Crystal & Symmetry & Case & Theory & Result \\
\hline
Al2CuCoRu2Ti2 & P-4m2 & - & PBEsol+DMFT & largest lasting magnetic moment of any d shell in the paramagnetic regime 0.224 μB; highest instantaneous on-site magnetic moment of the d electrons 1.559 μB; ratio of the quasiparticle effective mass to the band mass 1.230 \\
BiIrTi6 & Pm-3 & at 6 gigapascals & PBEsol+DMFT & largest lasting magnetic moment of any d shell in the paramagnetic regime 0.197 μB; highest instantaneous on-site magnetic moment of the d electrons 1.660 μB; ratio of the quasiparticle effective mass to the band mass 1.192 \\
TaNbPb2O6 & P4/mmm & at 12 gigapascals & PBEsol+DMFT & largest lasting magnetic moment of any d shell in the paramagnetic regime 0.284 μB; highest instantaneous on-site magnetic moment of the d electrons 1.524 μB; ratio of the quasiparticle effective mass to the band mass 1.152 \\
HfMnCu2S4 & I-42m & - & PBEsol+DMFT & largest lasting magnetic moment of any d shell in the paramagnetic regime 4.760 μB; highest instantaneous on-site magnetic moment of the d electrons 4.787 μB \\
CrMnCa2F10 & P-1 & at 6 gigapascals & PBEsol+DMFT & largest lasting magnetic moment of any d shell in the paramagnetic regime 3.911 μB; highest instantaneous on-site magnetic moment of the d electrons 3.960 μB \\
Cr4CoNiB4 & Pmmm & -2% biaxial strain in the (100) plane & PBEsol+DMFT & largest lasting magnetic moment of any d shell in the paramagnetic regime 0.225 μB; highest instantaneous on-site magnetic moment of the d electrons 1.925 μB; ratio of the quasiparticle effective mass to the band mass 1.286 \\
ZnPdC4N4 & P4_2/mcm & at 3 gigapascals & PBEsol+DMFT & largest lasting magnetic moment of any d shell in the paramagnetic regime 0.000 μB; highest instantaneous on-site magnetic moment of the d electrons 0.839 μB \\
Pd3Ni3Co2 & P2/m & - & PBEsol+DMFT & largest lasting magnetic moment of any d shell in the paramagnetic regime 1.565 μB; highest instantaneous on-site magnetic moment of the d electrons 1.881 μB; ratio of the quasiparticle effective mass to the band mass 3.474 \\